C hopping along Si¹⁺-Si¹⁺-O at a Si(110)/SiO2 interface, model D (entry 20: Si-Si 2.33 Å, Si-O-Si 130°) at -5.0% strain; HSE06; formation energy relative to the atom in crystalline Si 0.389 eV; migration barrier 3.78 eV
single N hop via Si⁰-Si²⁺-O (Si(001)/SiO2 interface, model A, entry no. 32, r(Si-Si) = 2.36 Å, θ(Si-O-Si) = 142°, strain ε = -1.2%); PET-MAD (a learned potential); formation energy relative to the atom in crystalline Si -1.95 eV; energy change in the hop 4.34 eV
Ge migration along the O–Zn–O path (Zn substituting for Si⁴⁺) at the Si(111)/SiO2 interface (model A, around site 8, Si–O–Si angles of 131° and 117°); HSE06; formation energy relative to the atom in crystalline Si -2.04 eV; migration barrier 0.4 eV
N hopping along Ge(for Si⁰)-Ge(for Si¹⁺)-SiH2(for O) at a Si(111)/SiO2 interface, model A (entry 19: Si-Si 2.30 Å, Si-O-Si 135°); PET-MAD (a learned potential); formation energy relative to the atom in crystalline Si -0.428 eV; migration barrier 1.61 eV
interfacial Si hop via Si⁰-Si³⁺-O in Si(110)/SiO2 (model A, entry #8, 2.34 Å Si-Si bond, 134° Si-O-Si angle); HSE06 (VASP, on relaxed structures); formation energy relative to the atom in crystalline Si 4.12 eV; energy change in the hop -0.682 eV
P hopping along O-Si⁴⁺-O in amorphous SiO2, model D (around 128: Si-O-Si 150° and 133°); PET-MAD (a learned potential); formation energy relative to the atom in crystalline Si 4.69 eV; migration barrier 1.83 eV
S diffusion path Ge(on Si0)-Si2+-O (SiO2/Si(111) interface, model C, entry #45, Si-Si = 2.42 Å, Si-O-Si = 139 deg); r2SCAN (VASP, relaxed); formation energy relative to the atom in crystalline Si -2.51 eV; energy change in the hop 2.50 eV; migration barrier 3.54 eV
Si(110)–SiO2 interface model D with Ge migrating via Si³⁺–O–Si⁴⁺ (crossing no. 28, θ(Si–O–Si) = 158°); HSE06; formation energy relative to the atom in crystalline Si 4.39 eV; energy change in the hop -0.166 eV; migration barrier 0.342 eV
As jump along Si(0)-Si(+1)-O (entry 5, Si-Si distance 2.38 Å, Si-O-Si angle 124°) in model A of the Si(111)-SiO2 interface strained by +0.4%; PET-MAD (a learned potential); formation energy relative to the atom in crystalline Si 2.45 eV; energy change in the hop -1.21 eV
As diffusion via the O–Si⁴⁺–S_O path at the Si(110)/SiO2 interface (ε = -5.0%, model E, site 25, ∠Si–O–Si = 157°, 138°); PET-MAD (a learned potential); formation energy relative to the atom in crystalline Si 3.89 eV; energy change in the hop -0.886 eV
interfacial S hop in Si(110)/SiO2 (model C, path Si¹⁺-O-Si⁴⁺, across #10, Si-O-Si = 135°); PET-MAD (a learned potential); formation energy relative to the atom in crystalline Si 1.55 eV; migration barrier 0.781 eV
Pb hopping along Si⁰-Si²⁺-O at a Si(110)/SiO2 interface, model C (entry 49: Si-Si 2.38 Å, Si-O-Si 141°) at +3.2% strain; PET-MAD (a learned potential); formation energy relative to the atom in crystalline Si 3.59 eV; energy change in the hop -2.38 eV